Compound; Space group; Case; Theory; Remark; Result; expt.
orthorhombic AgMgO2; Cmmm; (110) surface plane, O-terminated, with AgMg beneath; r2SCAN; -; electron work function 5.0 eV; -
monoclinic O4SnTi; Cm; Sn–Ti antisite pair, charge: 0; r2SCAN; -; formation energy of a pair of neighbouring anti-site defects -0.13 eV; -
ordered crystalline GaInO4Zn; P2/m; migration of the germanium interstitial, q = +4; r2SCAN; In r2SCAN a form with the displaced host atom further from the guest, or the host further rearranged, lies up to 0.9 eV below the lowest compact form; "ΔEm ([0 1 0] direction) 1.46 eV; two-dimensional migration barrier ΔEm in the (0 0 1) plane (upper limit) 2.07 eV; upper-bound migration barrier for 3D percolation 2.61 eV"; -
CuZn2InSe4; I-42m; interstitial H, in the growth that favours it most; r2SCAN with HSE06 band edges; further charges may be stable; "defect formation energy of the +1 charge state for EF at the valence band edge 0.92 eV; defect formation energy of the 0 charge state for EF at the valence band edge 2.24 eV; defect formation energy of the -1 charge state for EF at the valence band edge 3.37 eV"; -
dolomite C2CaMgO6; R-3; fluorine dopant on an oxygen site (F_O); r2SCAN with HSE06 band edges; -; "ε(+/0) − Ev 3.84 eV; Ec − ε(+/0) 3.37 eV; ε(0/-) − Ev 4.33 eV; Ec − ε(0/-) 2.88 eV"; -
CdZn3Se4; P-4m2; (001) surface, ending in half a plane of Zn over Se and Cd, from the bulk band edges; HSE06; -; conduction band minimum below the vacuum level 3.8 eV; -
monoclinic C3N2Zr8; C2/m; (001) surface plane, terminated by half a layer of C, with 4 Zr beneath; r2SCAN; -; surface energy 2.3 J/m2; -
HP2-S2Si; P21/c; sulfur vacancy (V_S), site 4e at 0.41 0.14 0.58; r2SCAN with HSE06 band edges; -; emission FWHM at 300 K for hole capture in charge state -1 0.51 eV; -
C12H8CoN2O6; C2/c; (001) surface, ending in 3 O over C, from the bulk band edges; r2SCAN+rVV10; -; conduction band minimum below the vacuum level 5.5 eV; -
cementite-type BFe3; -; (100) surface plane, Fe-terminated, with B beneath; r2SCAN; -; electron work function 4.0 eV; -
monoclinic Br6GdSb; C2; -; r2SCAN+rVV10; -; "minimum Sb–Br interatomic distance 2.81 angstrom; minimum Gd–Br interatomic distance 2.82 angstrom"; -
ScGa7N8; Cm; (021) surface, ending in Ga4N4 over ScGa3N4, from the bulk band edges; HSE06; -; valence band maximum below the vacuum level 6.7 eV; -
cubic Ni2O7Sc2; Fd-3m; zirconium dopant on a scandium site (Zr_Sc), in equilibrium with the phases into which the crystal would decompose; r2SCAN with HSE06 band edges; further charges may be stable; "defect formation energy of the +1 charge state for EF at the valence band edge -1.33 eV; defect formation energy of the 0 charge state for EF at the valence band edge 0.64 eV"; -
orthorhombic AgGaS2; Pna21; nitrogen dopant on a sulfur site (N_S), site 4a at 0.06 0.61 0.65; HSE06; -; "ε(0/-) − Ev 0.63 eV; Ec − ε(0/-) 1.76 eV"; -
cubic S2Sn; Fd-3m; (100) surface plane, S2Sn-terminated, with S2Sn beneath, from the bulk band edges; r2SCAN; -; conduction band minimum below the vacuum level 5.2 eV; S2Sn (P-3m1): electron affinity 4.24 eV
Sr2BN2F; Pnma; F vacancy, in the growth that favours it most; r2SCAN with HSE06 band edges; -; "defect formation energy of the +1 charge state for EF at the valence band edge -1.88 eV; defect formation energy of the 0 charge state for EF at the valence band edge 0.36 eV; defect formation energy of the -1 charge state for EF at the valence band edge 3.92 eV"; -